compound; space group; case; method; remark; result; lab value
trigonal tungstia; P31m, trigonal; -; r2SCAN meta-GGA; -; ε(0) 25.6; WO3 (P21/c): static permittivity 300
InSiAsO6; P312; temperature: 500; r2SCAN meta-GGA; -; "largest principal value of the r2SCAN BTE lattice thermal conductivity tensor at 500 K 12.33 W m-1 K-1; Tr(κL)/3 of the isotopically pure material at 500 K (BTE, r2SCAN functional) 11.43 W m-1 K-1; 4-phonon to total scattering rate ratio for heat-carrying modes (phonon BTE, r2SCAN, 500 K) 5.3 %; phonon mean free path at 50% cumulative lattice thermal conductivity at 500 K (BTE, r2SCAN) 34.0 nm; κ_lat along the a axis at 500 K from the phonon Boltzmann equation in r2SCAN 12.33 W m-1 K-1; BTE-calculated b-direction phonon thermal conductivity κph at 500 K in r2SCAN 12.33 W m-1 K-1"; -
hexagonal Sc2AsTe; P63/mmc, hexagonal; (10-10) slab; r²SCAN+rVV10; -; work function 3.85 eV; -
Ba3V2S8; I-43d; -; HSE06 hybrid DFT; -; computed lowest direct bandgap 2.55 eV; -
Pd3AuBi8; R-3; -; r²SCAN+rVV10; -; "volumetric mass density 11.64 g/cc; ΔE vs. competing phases 18 meV atom⁻¹; E_coh per atom 3.28 eV atom⁻¹; density of states at the Fermi energy 0.39 per eV per atom"; -
Mg2Ga2(CN2)5; P1; -; r²SCANh; without LO-TO splitting; highest optical phonon frequency at Γ 2216 cm⁻¹; -
tetragonal SnCo2Hf2Sb; P-4m2, tetragonal; -; r2SCAN meta-GGA; the magnetic order is undecided; magnetization M 0.00 μ_B/atom; -
orthorhombic Ga2MgGeN4; Pmn21, orthorhombic; -; r²SCAN+rVV10; -; V/N 11.5 Å³ per atom; -
orthorhombic BeBiSiBO6; Pca21, orthorhombic; -; r²SCAN with the gap of HSE06, with independent particles; -; "largest principal refractive index in the long-wavelength limit 1.93; E0 (Wemple-DiDomenico model) 9.2 eV"; -
triclinic Mo6ThSe2S6; P-1, triclinic; -; HSE06 hybrid DFT; -; computed lowest direct bandgap 1.51 eV; -
monoclinic V2HfMg6O10; P21/m, monoclinic; -; r²SCANh; -; computed band gap 2.28 eV; -
perovskite GaErO3; -; -; r2SCAN meta-GGA; -; "Fröhlich αe 1.71; Fröhlich polaron binding energy for electrons 125.1 meV; effective mass of the large electron polaron 0.594 m₀; hole Fröhlich coupling constant α 4.25; Fröhlich polaron binding energy for holes 326.3 meV; average energy of the polar LO modes 72 meV"; -
orthorhombic Pt2NiV; Pmmn, orthorhombic; -; r²SCAN, from the Fermi surface; -; ⟨ħω_p⟩ 3.57 eV; -
cubic mercury(II) telluride; F-43m, cubic; -; r²SCAN+rVV10; -; magnetization M 0.00 μ_B/atom; -
monoclinic AgInSe2O8; C2/m, monoclinic; -; derived from AMSET without the carriers' screening of phonons (r²SCAN's bands fitted to HSE06's, with spin-orbit coupling), and from the phonons' Boltzmann equation (r²SCAN); -; dimensionless figure of merit at 900 K, optimized over hole concentration, with the phonon thermal conductivity scaled from 300 K 0.030; -
CuAu-I-type Ga2SbAs; -; -; HSE06+D3; -; formation energy per atom -0.27 eV atom⁻¹; -
monoclinic Ga2Ag2Te3Se; C2, monoclinic; -; r²SCAN+rVV10; -; magnetization M 0.00 μ_B/atom; -
rhombohedral Cu5Li2S5; R-3m, rhombohedral; -; r2SCAN meta-GGA; -; V/N 15.6 Å³ per atom; -
monoclinic Zr4ZnN6; C2/m, monoclinic; (10-1) slab; DFT (PBEsol); -; surface energy γ 1.34 J m-2; -
monoclinic Ta2SrN4; P21/c, monoclinic; -; HSE06 hybrid DFT; -; V/N 17.3 Å³ per atom; -
orthorhombic scandium orthoarsenate; Cmmm, orthorhombic; -; r2SCAN meta-GGA; -; "G-modulus 115 GPa; Young's modulus (Y) 290 GPa"; -
trigonal ZnCaSbBr; P-3m1, trigonal; -; r2SCAN meta-GGA; -; magnetization M 0.00 μ_B/atom; -
orthorhombic ScCuPbSe3; Pnma, orthorhombic; temperature: 300; Boltzmann equation in PET-MAD, on a structure that the potential relaxed and DFT didn't; -; average phonon linewidth as a percentage of frequency at 300 K from a BTE calculation with a machine learning potential (MLP) 8.96 %; -
monoclinic Al2TcMo2Nb3; C2, monoclinic; -; r2SCAN meta-GGA; -; "volumetric mass density 8.08 g/cc; ΔE vs. competing phases 11 meV atom⁻¹; E_coh per atom 5.84 eV atom⁻¹; density of states at the Fermi energy 0.73 per eV per atom"; -